crystal  space group  system  method  remark  result
amorphous ternary oxide containing indium and gallium in a mole ratio of 1 to 2  -  O atom (bonded to 1 In and 2 Ga; to 2 In and 1 Ga without the defect; 2.67 Å from the defect) at interstitial H (charge -1; as H on metal; nearest metals Ga at 1.8 Å, In at 2.1 Å, In at 2.4 Å, In at 3.3 Å and Ga at 3.5 Å)  HSE06 on r²SCAN geometries  such values missed their lab check; a learned potential made the glass; usually not the lowest form at this charge; includes a lasting rearrangement of the glass  quadrupole coupling C_Q of ¹⁷O 5.94 MHz
TaN  P-62m  Al migration by the interstitial mechanism  PBEsol on r²SCAN geometries  not checked against measurements; a lower path may be missing  migration barrier (along [001]) 1.76 eV; migration barrier (in all three dimensions) 2.14 eV
defect complex of N_O and H near the interface of amorphous Al2O3 on amorphous InGa3Zn2O8  -  0.2 Å from interface 1 on the amorphous InGa3Zn2O8 side  DFT-HSE06  one site in one model; the passivant doesn't stay bonded at the defect  net spin moment (charge state +4) 2 μB; largest Hirshfeld spin of one atom, on N (charge state +4) 0.86 μB
a-As2Se3  -  one NH3 molecule, single-cell bottleneck, center-to-nearest-atom distance 2.09 Å in the pristine glass, closest approach 2.48 Å between N and As  r²SCAN on r²SCAN+rVV10 geometries  not checked against measurements; a learned potential made the glass; a lower path may be missing  barrier to permeation (highest point of the easiest path through the glass, relative to the free gas) 0.37 eV
SiO2/Si3N4 stack  -  O atom (bonded to 2 Si at 1.64 to 1.65 Å with an angle of 115°; 4.7 Å from the defect's centre; 1.4 Å into the amorphous SiO2 from the interface) at an O vacancy (charge 0; 5.2 Å into the amorphous SiO2 from the interface) in a stack  HSE06 ΔSCF  atoms' shifts narrowly missed their lab check; one small model of the interface  core-level O 1s binding-energy shift (relative to the mean line inside the amorphous SiO2 without the defect) -0.26 eV
bare w-ZnO(10-10)  -  ordered monolayer of the alcohol C8H18O (R-OH → RO* + H*, R = octyl, H* on a surface anion)  r²SCAN+rVV10 on rev-vdW-DF2 geometries  not checked against measurements; a small difference, which magnifies errors; at one density or more, protons moved, so the layer isn't quite the equation's product  reaction energy per added molecule (on going from 2.98 to 3.98 per nm², negative if favourable) -2.1 eV; reaction energy per added molecule (on going from 3.98 to 4.47 per nm², negative if favourable) -1.9 eV
4H-SiC  -  boron-magnesium pair (B_C–Mg_Si), 4H polytype, charge -1, on the C site with 4 Si at 1.89 Å and the Si site with 4 C at 1.89 to 1.90 Å, atom: Mg with 3 C at 2.05 to 2.06 Å and 1 B at 2.31 Å, part of the defect  PBEsol ΔSCF on r²SCAN geometries  such values missed their lab check, which had only other elements; the frozen core may make Mg's shifts 10 to 20% too large  core-level Mg 2p binding-energy shift (relative to Mg on Si's site at charge -2) 1.07 eV
reaction Cu(hfac)(vtms)(g) + 1/2 CH3CH2OH(g) → Cu(s) + Hhfac(g) + vtms(g) + 1/2 CH3CHO(g)  -  Hhfac: hexafluoroacetylacetone (enol), hfac: hexafluoroacetylacetonate, vtms: vinyltrimethylsilane, SiC5H12  optB88-vdW//rev-vdW-DF2  this method missed its lab check, putting depositions too far uphill  electronic reaction energy 0.49 eV; reaction free energy with each gas at 1 bar (200 °C) -0.47 eV; reaction free energy with each gas at 1 bar (300 °C) -0.66 eV; reaction free energy with each gas at 1 bar (400 °C) -0.83 eV
reaction Cu(P(CH3)3)(acac)* → Cu(P(CH3)3)* + acac* on Al-terminated θ-CuAl2(001) precovered with 21.9 Cu per nm²  -  1.83 nm² cell, acac: acetylacetonate  optB88-vdW//rev-vdW-DF2  the same calculation in rev-vdW-DF2 missed its lab check on clean surfaces' barriers; the saddle has no imaginary mode on a rigid slab; the surface itself rearranges; counts from the reactant's rearranged layer; the layer is metastable  energy of the transition state relative to the gas-phase reactant -2.55 eV
monolayer boron phosphide on a polar monolayer of CuInP2Se6  -  2×2 on 1×1 cells, the polar layer strained to fit, the polar layer's dipole towards boron phosphide, which lies on its side with the Cu  r²SCAN+rVV10  not checked against measurements  valence band maximum relative to the vacuum above (at K in the supercell's folded zone) -5.320 eV; share of the valence band maximum on layer 1 from the bottom 10 %; share of the valence band maximum on layer 2 from the bottom 90 %; conduction band minimum relative to the vacuum above (at K in the supercell's folded zone) -4.276 eV; share of the conduction band minimum on layer 1 from the bottom 9 %; share of the conduction band minimum on layer 2 from the bottom 91 %
amorphous In-Zn oxide (In:Zn = 1:1)  -  O atom (bonded to 4 In; 3.77 Å from the defect) at interstitial H (charge +1; as a hydroxyl; nearest metals In at 2.6 Å, In at 2.6 Å, In at 2.8 Å, Zn at 2.9 Å and Zn at 3.1 Å)  HSE06 on r²SCAN geometries  such values missed their lab check; a learned potential made the glass; the sign means little, as η is near 1  quadrupole coupling C_Q of ¹⁷O -2.41 MHz
bare rutile TiO2(110)  -  ordered monolayer of the amine C12H27N (R-NH2 → RNH2*, R = dodecyl), 2.61 molecules per nm², 1 per cell  BEEF-vdW on rev-vdW-DF2 geometries  not checked against measurements; sensitive to the slab's thickness  reaction energy per molecule (from the uncoated surface and the gas, negative if favourable) -1.75 eV
silicon (111) terminated atop every surface silicon atom by hydrogen, with 5.2 hydrogen per nm² exchanged for fluorine  -  one impact of a neutral 50 eV Ar atom, 0° incidence (along the normal), aimed 0.1 Å from the top Si atom, passing an H 1.5 Å above the top at 0.10 Å and an Si at the top at 0.10 Å, slab temperature 0 K, at the time the force on the projectile peaks  DFT-r2SCAN  not checked against measurements; one trajectory, not a mean  potential energy (relative to the slab at rest and the projectile far away) 12.37 eV
reaction Al(C2H5)2(Cp)* → Al(C2H5)(Cp)* + C2H5* on Al-terminated Ni2Al3(10-11)  -  -  optB88-vdW//rev-vdW-DF2  the same calculation in rev-vdW-DF2 missed its lab check; an adsorbate's ring lies on the surface, and has nearly left its metal; no saddle was found on the path  energy of the proposed path's top above the adsorbed reactant 0.25 eV
cubic diamond (Fd-3m) with 0.781% substitution of C by Ge (dopant density 1.4×10²¹ cm⁻³)  -  neutral dopants in a periodic supercell, undoped r2SCAN lattice parameters, without SOC  DFT-r2SCAN  not checked against measurements  number of free carriers per dopant in the host's bands 0.00
antipolar orthorhombic (Pbca) Hf0.5Zr0.5O2 with Eu on 12.5% of the cation sites and compensating vacancies on 3.12% of the O sites  -  stress-free, one quasi-random Hf14Zr14Eu4O62 cell  r²SCAN+rVV10  not checked against measurements  energy relative to the polar Pca21 phase -1.5 meV per formula unit